DFT results

| Crystal | Symmetry | System | Functional | Remark | ⁶³Cu HFC principal component of least magnitude [MHz] | Principal copper-63 hyperfine component of intermediate magnitude [MHz] | Largest-magnitude principal value of the ⁶³Cu hyperfine tensor [MHz] | Core-polarization contribution to the isotropic hyperfine coupling constant of ⁶³Cu [MHz] |
|---|---|---|---|---|---|---|---|---|
| quartz (SiO₂) | P3₂21 | Ga incorporated on the Si sublattice next to interstitial Cu, charge +1, spin 1/2, about C1 symmetry, nucleus: Cu with 4 O at 1.85 to 2.37 Å, part of the defect and with the most spin | HSE06 hybrid DFT | transition-metal guests' couplings missed their lab check; much of the isotropic part may be the PAW potential's error; the orbital term is left out, and may be large | -17.8 | 392 | -621 | -231 |